Computed values

MoN (molybdenum mononitride) (space group P63/mmc), -1.5% isotropic strain within the (11-20) plane
functional: DFT (r2SCAN)
a: 2.822 Å
unit-cell parameter c: 11.22 Å
density ρ: 9.319 g/cm³
mean NN distance: 2.132 Å
minimum first-shell distance around Mo: 2.114 Å
largest Mo–ligand distance in the first coordination shell: 2.193 Å
observed: unstrained MoN (hexagonal): density = 9.2 g/cm³ (298 K)

Ti2Cu3 (space group I4/mmm), +1% isotropic strain within the (001) plane
functional: SevenNet-l3i5 (machine-learned potential)
ΔE vs. the undeformed cell: 0.956 meV per atom
average in-plane stress (σxx + σyy)/2 (tensile > 0): 1.112 GPa

Cu5Sn (space group Cmmm)
functional: DFT (PBEsol)
heat of formation: 0.01 eV/atom

NiCr2SnO6 (space group R3), +1.5% biaxial strain in (11-20), no Poisson relaxation
functional: rigid-ion Morse (force field)
ΔE vs. the undeformed cell: 6.600 meV per atom
average in-plane stress (σxx + σyy)/2 (tensile > 0): 6.486 GPa

La3AsS3 (space group P21/m), uniaxial strain ε = +1.6% along [001]
functional: DFT (PBEsol)
volume: 28.2 A^3/atom

ZnGeO3 (zinc metagermanate) (space group Amm2)
functional: DFT (PBEsol)
GH: 37.17 GPa
Young's modulus E in the Hill approximation: 99.13 GPa
Poisson's ratio from the Hill-averaged bulk and shear moduli: 0.334
longitudinal wave speed cL in a polycrystal: 5.868 km/s
transverse acoustic velocity vT in polycrystalline form: 2.933 km/s
Debye temperature from elastic constants: 403.6 K

SrRh2S6 (space group P-31m)
functional: r2SCAN+SOC
volume: 20.0 A^3/atom

MnGaGe (space group P4/nmm), FM
functional: DFT (PBEsol)
net spin moment: 0.56 μ_B/atom
observed: MnGaGe (Cu2Sb type, P4/nmm): saturation moment per atom = 0.553 μB

Fr9Bi2Sb (space group Immm), -2.25% isotropic strain within the (010) plane
functional: hybrid DFT (HSE06)
largest Fr–ligand distance in the first coordination shell: 5.111 Å
strain perpendicular to the (010) plane: 3.775 %

Ag8SiGe3S12 (space group P1)
functional: DFT (r2SCAN)
a: 6.676 Å
length of lattice vector b: 6.697 Å
unit-cell parameter c: 11.81 Å
density ρ: 4.701 g/cm³
mean NN distance: 2.300 Å

RbCrVCl6 (space group P-31c), +1.5% biaxial strain in (0001), no Poisson relaxation
functional: DFT (r2SCAN)
maximum local spin moment: 3.127 Bohr magnetons
ΔE vs. the undeformed cell: 2.257 meV per atom
average in-plane stress (σxx + σyy)/2 (tensile > 0): 0.988 GPa

Sc2CoGaGe (space group C2/m), uniaxial strain ε = -4.5% along [100]
functional: DFT (r2SCAN)
largest Co–ligand distance in the first coordination shell: 2.522 Å
average transverse strain: 1.380 %